DFT (r2SCAN) run on Hf4Zr3N7 in C2/m, neutral Zr-on-Hf antisite (site 2 of 2), 42-atom cell finished: average DOS within approximately ±0.4 eV of the Fermi level = 0.312 states/eV per atom
r2SCAN+rVV10 run on hexagonal GeSb4Te7 in P-3m1, #164 finished: theoretical max. energy gap near EF = 0.322 eV, theoretical energy separation between the highest filled and lowest empty states = 0.322 eV [experiment: GeSb4Te7 (amorphous): optical gap 0.5 eV (film, optical transmission)]
BEEF-vdW run on Cu1 Pd2 Zr1(100) slab in I4/mmm, #139, 7.9 Å thick film (remark: doubtful: it includes the strain energy of another functional's geometry) finished: surface energy = 1.82 J m⁻²
DFT-PBEsol run on Sn3Pb3O8 in Pm finished: median optical excitation energy = 4.100 eV, mixing energy relative to Pb3O4 and Sn3O4 in the Pbam structure = 156.2 meV/atom